{"compound": "C4H6N2OS", "space_group": "P2_12_12_1", "method": "r²SCAN+rVV10", "b-axis hole effective mass [mₑ]": 2.4, "hole eff. mass (a direction) [mₑ]": 6.2, "mh* (∥ c) [mₑ]": 9.4}
{"compound": "AlCrF6In", "space_group": "C2", "method": "r²SCAN+U", "hole mass along an axis tilted 22° from [10−1] [mₑ]": 18, "b-axis hole effective mass [mₑ]": 24}
{"compound": "LaCrO3", "space_group": "Imma", "method": "r²SCAN+U", "hole eff. mass (a direction) [mₑ]": 3.3, "b-axis hole effective mass [mₑ]": 5.1, "mh* (∥ c) [mₑ]": 5.4}
{"compound": "CsNaAg2Cl4", "space_group": "I222", "method": "r²SCAN+rVV10", "b-axis hole effective mass [mₑ]": 0.69, "hole eff. mass (a direction) [mₑ]": 0.88, "mh* (∥ c) [mₑ]": 1.4}
{"compound": "Li3Ba2TaN4", "space_group": "C2/c", "method": "r²SCAN", "hole mass along an axis tilted 3° from [101] [mₑ]": 1.3, "hole mass along an axis tilted 2° from [10−1] [mₑ]": 5.0, "b-axis hole effective mass [mₑ]": 5.8}
{"compound": "AcRb2Te4U", "space_group": "P2/m", "method": "r²SCAN+rVV10", "b-axis hole effective mass [mₑ]": 2.1, "mh at 3° to [100] [mₑ]": 6.2}
{"compound": "F4PdSr", "space_group": "Fddd", "method": "r²SCAN", "mh* (∥ c) [mₑ]": 6.6, "hole eff. mass (a direction) [mₑ]": 13, "b-axis hole effective mass [mₑ]": 15}
{"compound": "CsHPd", "space_group": "Cmcm", "method": "r²SCAN+rVV10", "mh* (∥ c) [mₑ]": 0.57}
{"compound": "MoO8WZr", "space_group": "R3", "method": "r²SCAN", "valence-band hole effective mass within the ab plane [mₑ]": 10, "mh* (∥ c) [mₑ]": 8.1}
{"compound": "RbY(SeO4)2", "space_group": "P-3", "method": "r²SCAN", "valence-band hole effective mass within the ab plane [mₑ]": 9.9, "mh* (∥ c) [mₑ]": 16}
{"compound": "LiPt(SO4)2", "space_group": "C2/m", "method": "r²SCAN", "b-axis hole effective mass [mₑ]": 3.8, "hole eff. mass (a direction) [mₑ]": 10}
{"compound": "FeI4Li2", "space_group": "P-42m", "method": "r²SCAN+U+rVV10", "valence-band hole effective mass within the ab plane [mₑ]": 3.7, "mh* (∥ c) [mₑ]": 31}